Computed values

AgYO2 (R-3m, no. 166) / DFT-PBEsol / effective mass of electrons 0.30 m0
BaPb3Al2Nb2O12 (I4mm) / DFT-PBEsol (remark: doubtful) / effective mass of electrons 0.41 m0
Cs2NaBiF6 (Fm-3m, no. 225) / DFT-r2SCAN / effective mass of electrons 1.49 m0
AgCd2CCl (Imma), Ima2 order / DFT-PBE / effective mass of electrons 0.24 m0
Sc2GaAlO6 (P-6m2, no. 187) / DFT-PBE / effective mass of electrons 0.58 m0
Pb2ZrSnO6 (P4mm, no. 99), -3.6% uniaxial strain along [001], other dimensions held / DFT-PBE / effective mass of electrons 0.32 m0
HfZr3S8 (Pmm2, no. 25) / DFT-PBE / effective mass of electrons 0.19 m0
Sr3Zr2SnO9 (P4/mmm), on the lattice of Sr3Ti2SnO9 / DFT-PBE / effective mass of electrons 0.50 m0
Sr2Ca2As2O (Cmm2, no. 35) / rev-vdW-DF2 / effective mass of electrons 0.27 m0
HfSi5N8 (I-4, no. 82) / PBE+rVV10L / effective mass of electrons 0.48 m0
octalithium plumbate (R-3, no. 148), at 2.5 GPa / DFT (LDA) / effective mass of electrons 0.72 m0
AlBN2 (P-6m2, no. 187) / rev-vdW-DF2 / effective mass of electrons 0.78 m0
magnesium metatitanate (C2/m, no. 12), +3% biaxial strain in the (001) plane / DFT-PBEsol / effective mass of electrons 4.41 m0
Ba2ZrTiO6 (P4/mmm, no. 123), +1% biaxial strain in the (100) plane / DFT (LDA) / effective mass of electrons 0.60 m0
scheelite-type NaO4I (I41/a), +3% biaxial strain in the (001) plane / DFT-PBE / effective mass of electrons 0.56 m0
KLiS2 (P3m1, no. 156) / DFT-PBE / effective mass of electrons 0.63 m0
CdZnTe2 (P-4m2, no. 115) / DFT-PBE / effective mass of electrons 0.06 m0
YSc2In3N6 (Cm, no. 8), +1.2% biaxial strain in the (001) plane / DFT-PBE / effective mass of electrons 0.19 m0
Li3VO4 (Pmn21), at 3 GPa / DFT-PBEsol (remark: doubtful) / effective mass of electrons 7.31 m0
platinum diselenide, two-dimensional crystal, +1.2% uniaxial strain in its plane, at right angles to a shortest lattice vector / DFT-PBE (remark: doubtful) / effective mass of electrons 0.30 m0
LaYNb2O8 (C2, no. 5) / DFT-PBEsol / effective mass of electrons 1.30 m0
ScCu2InO4 (P2/m, no. 10), -4.5% uniaxial strain along [100] / DFT-PBEsol / effective mass of electrons 0.61 m0
BiSbCl3I3 (P3) / PBE+D3(BJ) / effective mass of electrons 0.46 m0
rutile germanium oxide (P42/mnm, no. 136), +4.5% shear strain between [110] and [001] / DFT-PBE / effective mass of electrons 0.21 m0